First-principles data

Calculations on Bi2 Fe1 O5 (space group Pmc21, No. 26) with r²SCAN+U yield a mass per unit volume of 7.90 g/cc, a signed distance to the hull of all other phases (positive above) of 96 meV per atom and a DOS at the Fermi level of 0.13 per eV per atom.

With r²SCAN, we obtain for Ga1 Si1 W1 (space group P4/nmm, No. 129) a mass per unit volume of 10.18 g/cc, a signed distance to the hull of all other phases (positive above) of 100 meV per atom, a cohesive energy per atom of 5.25 eV/atom and a DOS at the Fermi level of 0.27 per eV per atom.